Calculated properties

Formula, Symmetry, Case, Theory, Result
RuPt, "Pmma, orthorhombic", on the lattice of RuRh, HSEsol, calculated band gap 0.00 eV
Ba2ZnO3, "Pnma, orthorhombic", on the lattice of Sr2ZnO3, AM05, calculated minimum direct band gap 2.926 eV